Computed values

ωB97M-V//ωB97X-D3(BJ) gives the gas-phase dissociative electron attachment e⁻ + Sc(NEtMe)2(OH) → Sc(NEtMe)(OH) + NEtMe⁻ (remark: not checked against measurements) a thermochemical threshold energy at 0 K of 3.14 eV.
CCSD(T)//ωB97X-D3(BJ) gives the gas-phase dissociative electron attachment e⁻ + SiF2(NHtBu) → SiF2⁻ + NHtBu (remark: not checked against measurements) a thermochemical threshold energy at 0 K of 2.07 eV.
PBE0-D3(BJ)//ωB97X-D3(BJ) predicts that the gas-phase dissociative ionization e⁻ + W(CO)4(NCMe) → W(CO)4 + MeCN⁺ + 2 e⁻ (NCMe: acetonitrile) (remark: not checked against measurements) has a thermochemical threshold energy at 0 K of 13.47 eV.
PBE0-D3(BJ)//ωB97X-D3(BJ) gives the gas-phase ion-pair formation e⁻ + ScCl2(OSiMe3) → ScCl(OSiMe3)⁺ (rearranged) + Cl⁻ + e⁻ (remark: not checked against measurements) a thermochemical threshold energy at 0 K of 7.70 eV.
B2GP-PLYP-D3(BJ)//ωB97X-D3(BJ) predicts that the gas-phase dissociative ionization e⁻ + Pt(CO)2(py) → Pt(CO)(py) + CO⁺ + 2 e⁻ (py: pyridine) (remark: not checked against measurements) has a thermochemical threshold energy at 0 K of 14.66 eV.
B2GP-PLYP-D3(BJ)//ωB97X-D3(BJ) predicts that the gas-phase dissociative electron attachment e⁻ + Cr(CO)5(NCMe) → Cr(CO)5⁻ + MeCN (NCMe: acetonitrile) (remark: not checked against measurements; spin-contaminated) has a thermochemical threshold energy at 0 K of -0.24 eV.
CCSD(T)//ωB97X-D3(BJ) gives the gas-phase dissociative electron attachment e⁻ + VCl3(OEt) → VCl3 + OEt⁻ (remark: not checked against measurements; some of this molecule's thresholds have a large triples correction) a thermochemical threshold energy at 0 K of 1.96 eV.
CCSD(T)//ωB97X-D3(BJ) predicts that the gas-phase dissociative electron attachment e⁻ + GeMe3(O2CH) → GeMe2(O2CH) + CH3⁻ (remark: not checked against measurements) has a thermochemical threshold energy at 0 K of 3.49 eV.
r2SCAN-D4//ωB97X-D3(BJ) gives the gas-phase ion-pair formation e⁻ + LaPhCl2 → LaCl2⁺ + Ph⁻ + e⁻ (remark: not checked against measurements) a thermochemical threshold energy at 0 K of 8.21 eV.
CCSD(T)//ωB97X-D3(BJ) predicts that the gas-phase ion-pair formation e⁻ + nacnac → CH3NC(CH3)CHC(CH3)N⁺ (rearranged) + CH3⁻ + e⁻ (parent molecule: the neutral radical of the N,N'-dimethyl-2,4-pentanediiminato ligand) (remark: not checked against measurements) has a thermochemical threshold energy at 0 K of 8.44 eV.
ωB97M-V//ωB97X-D3(BJ) predicts that the gas-phase dissociative ionization e⁻ + La(NEtMe)2(OH) → La(NEtMe)(OH) + NEtMe⁺ (rearranged) + 2 e⁻ (remark: not checked against measurements) has a thermochemical threshold energy at 0 K of 8.63 eV.
PBE0-D3(BJ)//ωB97X-D3(BJ) gives the gas-phase dissociative ionization e⁻ + Co(CO)2(NO)(NMe3) → Co(CO)(NO)(NMe3)⁺ + CO + 2 e⁻ (remark: not checked against measurements) a thermochemical threshold energy at 0 K of 7.72 eV.
r2SCAN-D4//ωB97X-D3(BJ) gives the gas-phase dissociative ionization e⁻ + MnCp(CO)2(NCMe) → Mn(CO)2(NCMe) + Cp⁺ + 2 e⁻ (NCMe: acetonitrile) (remark: not checked against measurements; the double hybrid and the other functionals disagree) a thermochemical threshold energy at 0 K of 12.28 eV.
ωB97M-V//ωB97X-D3(BJ) predicts that the gas-phase dissociative electron attachment e⁻ + CrO2(NMe2)2 → CrO2(NMe2) + NMe2⁻ (remark: not checked against measurements; the double hybrid and the other functionals disagree) has a thermochemical threshold energy at 0 K of 1.64 eV.
r2SCAN-D4//ωB97X-D3(BJ) gives the gas-phase dissociative electron attachment e⁻ + Ti(tBu)(OMe)3 → Ti(OMe)3 + tBu⁻ (remark: not checked against measurements) a thermochemical threshold energy at 0 K of 2.26 eV.
PBE0-D3(BJ)//ωB97X-D3(BJ) gives the gas-phase dissociative ionization e⁻ + B(iPr)3 → B(iPr)2 + iPr⁺ + 2 e⁻ (remark: not checked against measurements) a thermochemical threshold energy at 0 K of 11.26 eV.